Calculated properties

[GGA-PBEsol] NbVReMoB4 (Cm, no. 8), superlattice, 1/1 stacking: formation energy = -0.65 eV/atom
[PET-OMat-S (machine-learned potential)] Mn2Fe4SiGe (P4/mmm), 1 + 1 superlattice: formation energy = -0.20 eV/atom
[MACE-MPA-0+D3(BJ) (machine-learned potential)] CsGdS2 (cesium gadolinium sulfide) (R-3m, no. 166): formation energy = -1.98 eV/atom
[GGA-PBEsol] LaYAu2O4 (lanthanum yttrium gold oxide) (P-3m1, no. 164), superlattice, 1/1 stacking: formation energy = -2.24 eV/atom